Computed values

1. HfO2 (polar orthorhombic Pca2₁) doped with Sr on 3.12% of the cation sublattice and charge-balanced by vacancies on 1.56% of O sites, (111) film, in-plane biaxial strain +1%, a single quasi-random Hf31SrO63 configuration: DFT (LDA) (remark: not checked against measurements) tr(ε^S)/3 (static, relative) 22.0, static dielectric constant normal to the film at fixed strain 21.6, average ion-clamped dielectric constant ε∞ 5.10, static dielectric constant along the long a axis at fixed strain 19.8, strain-clamped static dielectric constant εbb 23.8, static k value along the polar c axis at fixed strain 22.4
2. anatase TiO2 supercell of 8 formula units with 1 La and 1 Sb substituting for Ti, stress-free P1 cell, most stable atomic arrangement found, axes from the ideal anatase lattice (a ≤ b), evaluated for a single domain at 0 K with strain clamped: DFT (LDA) (remark: the same calculation in r2SCAN+rVV10 missed its lab check; the cell is polar, so this may be a frozen ferroelectric's response) isotropic average of the static dielectric tensor 39.7, a-axis static dielectric constant 29.4, static dielectric constant along b 69.7, static dielectric constant along c 19.9